Computed values

We ran r²SCAN on TaW5 [C2/m] and found that its electric field gradient Vzz at Ta is -4.22 ×10²¹ V/m², its ηQ(Ta) is 0.57, its magnitude of the Ta quadrupole coupling constant is 323 MHz and its highest NQR transition frequency for Ta is 66.9 MHz.
When (XeF₂)(IF₅) [I4/m, #87] is calculated with r2SCAN+rVV10, the electric field gradient Vzz at Xe is 253 ×10²¹ V/m², the ηQ(Xe) is 0.03, the magnitude of the Xe quadrupole coupling constant is 697 MHz, the highest NQR transition frequency for Xe is 348 MHz, the electric field gradient Vzz at I is -48.0 ×10²¹ V/m² and the ηQ(I) is 0.00.
When Y3Al3Si [Imm2] is calculated with r²SCAN, the electric field gradient Vzz at Si is 1.13 ×10²¹ V/m² and the ηQ(Si) is 0.53.
When Mn₄Nb₂O₉ [P-3c1, #165] is calculated with r2SCAN+U, the electric field gradient Vzz at Nb is 5.61 ×10²¹ V/m², the ηQ(Nb) is 0.00, the magnitude of the Nb quadrupole coupling constant is 43.4 MHz and the highest NQR transition frequency for Nb is 7.24 MHz.
When BaIrAsF [P4/nmm, #129] is calculated with r²SCAN, the electric field gradient Vzz at Ba is -8.26 ×10²¹ V/m², the ηQ(Ba) is 0.00, the magnitude of the Ba quadrupole coupling constant is 47.1 MHz, the highest NQR transition frequency for Ba is 23.6 MHz, the electric field gradient Vzz at As is -7.46 ×10²¹ V/m² and the ηQ(As) is 0.00.
When Nb₂Cr₃Mn [P6₃/mmc, #194] is calculated with r²SCAN, the electric field gradient Vzz at Nb is 0.75 ×10²¹ V/m², the ηQ(Nb) is 0.40, the magnitude of the Nb quadrupole coupling constant is 5.77 MHz, the highest NQR transition frequency for Nb is 0.949 MHz, the electric field gradient Vzz at Cr is 0.96 ×10²¹ V/m² and the ηQ(Cr) is 0.57.
When HfMn₄In [F-43m, #216] is calculated with r²SCAN, the electric field gradient Vzz at Hf is -6.30 ×10²¹ V/m², the ηQ(Hf) is 0.00, the magnitude of the Hf quadrupole coupling constant is 513 MHz, the highest NQR transition frequency for Hf is 110 MHz, the electric field gradient Vzz at Mn is -4.57 ×10²¹ V/m² and the ηQ(Mn) is 0.61.
When Pt₃Ga₂S₂ [R-3m, #166] is calculated with r²SCAN, the electric field gradient Vzz at S is 1.16 ×10²¹ V/m², the ηQ(S) is 0.00, the magnitude of the S quadrupole coupling constant is 1.95 MHz and the highest NQR transition frequency for S is 0.973 MHz.
We ran r2SCAN+rVV10 on CaIn₂Se₄ [Cccm, #66] and found that its electric field gradient Vzz at Ca is -1.12 ×10²¹ V/m², its ηQ(Ca) is 0.38, its magnitude of the Ca quadrupole coupling constant is 1.11 MHz, its highest NQR transition frequency for Ca is 0.234 MHz, its electric field gradient Vzz at In is -8.17 ×10²¹ V/m² and its ηQ(In) is 0.73.
We ran r²SCAN on Zr₃Ni₂RhAl₃ [P-62m, #189] and found that its electric field gradient Vzz at Zr is 2.27 ×10²¹ V/m², its ηQ(Zr) is 0.48, its magnitude of the Zr quadrupole coupling constant is 9.68 MHz, its highest NQR transition frequency for Zr is 2.79 MHz, its electric field gradient Vzz at Ni is 5.91 ×10²¹ V/m² and its ηQ(Ni) is 0.00.
When NaTlYCl₅ [C2/c, #15] is calculated with r2SCAN+rVV10, the electric field gradient Vzz at Na is 0.69 ×10²¹ V/m², the ηQ(Na) is 0.65, the magnitude of the Na quadrupole coupling constant is 1.72 MHz, the highest NQR transition frequency for Na is 0.920 MHz, the electric field gradient Vzz at Tl is -12.1 ×10²¹ V/m² and the ηQ(Tl) is 0.39.
We ran r2SCAN+rVV10 on BaS₂ [I4/mcm, #140] and found that its electric field gradient Vzz at Ba is -1.87 ×10²¹ V/m², its ηQ(Ba) is 0.00, its magnitude of the Ba quadrupole coupling constant is 10.7 MHz, its highest NQR transition frequency for Ba is 5.33 MHz, its electric field gradient Vzz at S is 26.6 ×10²¹ V/m² and its ηQ(S) is 0.02.